[r²SCAN] triclinic PdAg₂Au₂ [P1̄, triclinic]: DOS at EF = 0.27 per eV per atom
[r²SCAN] Y2Ru4Ge3P [P4mm]: bare conduction-electron plasma energy Ep = 4.32 eV, smallest principal value of unscreened ħω_p = 3.77 eV, first (lowest) plasmon energy = 19.08 eV, solar absorptance at zero transmittance = 50 %, light transmittance τv of a 10 nm layer = 29 %, spectral width of the hyperbolic regime = 0.00 eV
[r²SCAN] ScNi4B [P6/mmm]: Sc 3d partial density of states at the Fermi level per eV per Sc atom = 0.35, Ni 3d partial density of states at the Fermi level per eV per Ni atom = 0.37, B 2p partial density of states at the Fermi level per eV per B atom = 0.24
[r²SCAN] ScMg2Ni [I4/mmm]: volume = 18.8 Å^3/atom